Calculated properties

Sn<sub>3</sub>Si<sub>5</sub>C<sub>6</sub>Ge<sub>2</sub> [P1, no. 1], Pb<sub>Si</sub> center (site 5 of 5), 1 in 10; DFT-PBEsol (remark: doubtful: the cells may differ in a second way, such as a distortion that only some of them made, so their differences needn't come from the stated change); DOS within ~0.4 eV of E<sub>F</sub> 0.116 states/eV per atom
Na<sub>4</sub>LiI<sub>5</sub> [R-3m, no. 166], neutral v<sub>I</sub> center (site 3 of 3), 30-atom cell; DFT (LDA) (remark: doubtful: the moment doesn't fit the electron count, so bands are partly filled on this k-mesh); M<sub>tot</sub> per cell 0.875 μB; maximum spin magnetic moment on a single atom 0.014 μB